DFT results

Formula & Space group & Case & Functional & Remark & Result \\
\hline
ZnCr2Te4 & Fd-3m & (110) surface, ending in Te over Cr & r²SCAN+rVV10 & - & work function 5.23 eV \\
HfNb3O6 & R-3, No. 148 & V_{Hf} defect, Δμ at the growth limit of lowest defect ΔHf & r²SCAN with HSE06 band edges & - & formation energy with Fermi level in mid gap 4.45 eV \\
AlN & Fm-3m & interstitial N, in the growth that favours it most & r²SCAN with HSE06 band edges & - & formation energy with Fermi level at valence band top (charge +2) 5.37 eV; formation energy with Fermi level at valence band top (charge +1) 5.56 eV; formation energy with Fermi level at valence band top (charge 0) 6.71 eV; formation energy with Fermi level at valence band top (charge -1) 8.95 eV; formation energy with Fermi level at valence band top (charge -3) 21.70 eV \\
ZrAg2 & I4/mmm, No. 139 & neutral V_{Ag} defect, Ag-rich & r2SCAN meta-GGA & Another defect let the crystal relax to a form that is 6 meV per atom lower, so the crystal may be unstable, though in a metal so small a gain may come from the sampling of k-points & formation energy 1.19 eV \\
RuSi4P4(101) surface & P1, No. 1 & Si-terminated, with P beneath, from the bulk band edges & r2SCAN meta-GGA & - & ionization potential 5.42 eV \\
ordered CaIn4.5Ga0.5(001) surface & P4/mmm, No. 123 & terminated by half a layer of InGa, with 2 In beneath & r2SCAN meta-GGA & - & surface energy 0.44 J/m² \\
Co3IrTe8 & C2/m, No. 12 & - & r²SCAN+rVV10 & - & exfoliation energy 39.9 meV/Å²; exfoliation energy 166 meV/atom; layer work function 5.16 eV; layer thickness between outermost nuclei 2.98 Å; layer spacing in the crystal 5.53 Å \\
θ-Al2O3 & - & (Ga_{Al}–V_{Al}) defect complex & HSE06 hybrid DFT & shallow levels aren't counted & highest stable charge 1 e \\
Ba3SrZn2W2O12 & R3m & Ba vacancy, site 3a at 0 0 0.25 & HSE06 hybrid DFT & - & transition level above valence band (+2/-2) 1.14 eV; transition level below conduction band (+2/-2) 3.35 eV \\
ZnIn2Se2S2 & P1, No. 1 & self-localized electron & r²SCAN+rVV10 & no self-trapped carrier was found & trapping energy 0.00 eV \\
cubic Laves phase TmIr2(100) surface & - & terminated by half a layer of Tm, with 2 Ir beneath & r2SCAN meta-GGA & - & outer atoms move out from slab middle (Tm) -0.24 Å \\
Na2PdO3(10-1) surface & C2/m, No. 12 & O-terminated, with Na2PdO beneath & r2SCAN meta-GGA & - & filled surface states above valence top 0.35 eV; empty surface states below conduction bottom 0.57 eV; tensile surface stress averaged over directions 0.8 N/m \\